DFT results

With rev-vdW-DF2, we obtain for Mo4S4SeTe3 (P3m1) ((0001)-plane biaxial strain: +1%, cell clamped out of plane) an energy relative to the unstrained cell of 2.603 meV/atom and a mean in-plane stress, positive in tension of 2.121 GPa. Calculations on W3Ta2 (C2/m) with PBE+SOC yield a density of states within about 0.2 eV of the Fermi level of 0.491 states/eV per atom. With LDA, we obtain for ordered CdS0.5Se0.5 (P3m1) a volume of 26 Å³ per atom. With PBE, we obtain for ZnMgSi4O10 (Amm2) a mean electron mass of 0.41 electron masses. With PBE, we obtain for SnZnO2 (Pm) ((001)-plane biaxial strain: +1.5%, cell clamped out of plane) a mean distance to the nearest neighbour of 2.048 Å, a shortest distance from O to its first shell of neighbours of 2.000 Å and a longest distance from O to its first shell of neighbours of 2.245 Å. Calculations on ZrSF2 (P4/mmm) with r²SCAN yield a bulk modulus of 96 GPa. Calculations on an ultrathin sheet of WSeTe with PW91 (remark: doubtful) yield an electron affinity of 3.3 eV. Calculations on ordered Ga1.5Al0.5O3 (Cm) (+0.8% [010] uniaxial strain) with PBEsol+D3 yield a mean electron mass of 0.25 electron masses. Calculations on CoMo2 (Fm-3m) with LDA yield an energy of formation of 0.6 eV per atom. With PET-MAD-S 1.6 (machine-learned potential), we obtain for vacancy-ordered double perovskite SnK2Br6 (Fm-3m) (-1% isotropic strain within the (110) plane) (remark: without LO-TO splitting) a top optical phonon of 219 cm⁻¹. With PBE, we obtain for ScAl2BN4 (Pm) a mean electron mass of 0.49 electron masses. With PBE0, we obtain for GaB2N2P (Amm2) (lattice fixed to that of AlB2N2P) a calculated smallest direct gap of 2.327 eV. With PBEsol, we obtain for AlCu2Ru (F-43m) a density of states within about 0.2 eV of the Fermi level of 0.397 states/eV per atom and a mean Fermi velocity of 4.833 10⁵ m/s. Calculations on double perovskite OsZnBa2O6 (3 GPa) with PBEsol yield a net moment of 0.2 μB per atom. With HSE06, we obtain for Ga2HgS4 (P1) (remark: doubtful: it includes the strain energy of another functional's geometry) an energy relative to the I-4 order of 47.89 meV/atom. Calculations on InScGe (F-43m) with r²SCAN yield a volume of 24 Å³ per atom. With PBE+D3(BJ), we obtain for ordered AlP0.4As0.6 (R3m) ((0001)-plane biaxial strain: +1%, cell clamped out of plane) a hole mass (harmonic mean over directions) of 0.284 m_e, an energy relative to the unstrained cell of 2.593 meV/atom and a mean in-plane stress, positive in tension of 1.862 GPa. Calculations on WMoO6 (Fm-3m) (+1.2% biaxial strain in the (001) plane) with r²SCAN yield a calculated smallest direct gap of 0.431 eV. Calculations on VPbCuF7 (C2) with r²SCAN yield a largest spin moment on one atom of 1.830 μB. Calculations on ordered ZnS0.5Te0.5 (P-4m2) with LDA+U (remark: without LO-TO splitting) yield a top optical phonon of 274 cm⁻¹. With rev-vdW-DF2, we obtain for ScInAsI (P-6m2) an energy of formation of -0.7 eV per atom. Calculations on InScAsCl (R3m) (at 4 GPa) with rev-vdW-DF2 yield a mean electron mass of 1.25 electron masses. With PBE, we obtain for Sn4WTi (Fdd2) (+1.5% isotropic strain within the (001) plane) a volume of 22 Å³ per atom. With WC, we obtain for CrWO6 (P4/mmm) a net moment of 0.0 μB per atom.